r2SCAN run on cubic Ca₆SiO₈ (Fm3̄m) finished: density = 3.25 g/cm³, energy above competing phases = 158 meV/atom, cohesive energy = 5.77 eV/atom
r2SCAN+rVV10 run on calcite-type InBO₃ (R3̄c) finished: density = 5.54 g/cm³, energy above competing phases = -95 meV/atom, cohesive energy = 5.81 eV/atom
r2SCAN run on defect chalcopyrite ZnGa2Se4 (I-4) finished: density = 5.10 g/cm³, energy above competing phases = -27 meV/atom, cohesive energy = 3.23 eV/atom; vs experiment: density = 5.21 g/cm³ (defect chalcopyrite, structure type marked uncertain)
r2SCAN+rVV10 run on orthorhombic As₂SO₆ (P2₁2₁2) finished: density = 3.68 g/cm³, energy above competing phases = -28 meV/atom, cohesive energy = 4.25 eV/atom